Calculated properties

Cu9K2S6 [Amm2] | DFT-r2SCAN | formation energy from the elements: -0.5 eV per atom
CaNaP2Pd2 [Pmc21] | DFT-r2SCAN | formation energy from the elements: -0.8 eV per atom
CrO4Zn [I-4] | r2SCAN+U | formation energy from the elements: -1.6 eV per atom
Al6SrY [P4/nmm] | DFT-r2SCAN | formation energy from the elements: -0.3 eV per atom
BaF7KNi [P21] | r2SCAN+U | formation energy from the elements: -2.7 eV per atom
AsIrSc [P4/nmm] | r2SCAN+rVV10 | formation energy from the elements: -1.0 eV per atom
InPd2Y2 [P4/mbm] | DFT-r2SCAN | formation energy from the elements: -0.9 eV per atom
BaPd2Si [Pmmn] | DFT-PBEsol | formation energy from the elements: -0.7 eV per atom
HfMg2O11Ta6 [P-3m1] | DFT-r2SCAN | formation energy from the elements: -2.6 eV per atom
BiCuSe2 [P63mc] | r2SCAN+rVV10 | formation energy from the elements: -0.3 eV per atom [measured: BiCuSe2 (phase not stated): formation enthalpy -105.9 kJ/mol (298 K, EMF)]
N2NpSr [R-3m] | DFT-r2SCAN | formation energy from the elements: -1.4 eV per atom
Ir3La [Pm-3m] | DFT-PBE | formation energy from the elements: -0.1 eV per atom
AcHRbSb [P4/nmm] | r2SCAN+rVV10 | formation energy from the elements: -0.8 eV per atom
InMg2NbO6 [R3] | r2SCAN+rVV10 | formation energy from the elements: -2.7 eV per atom
Ba2RuH6 [Fm-3m] | r2SCAN+rVV10 | formation energy from the elements: -0.7 eV per atom
Mg3MoO6 [R3] | r2SCAN+rVV10 | formation energy from the elements: -2.7 eV per atom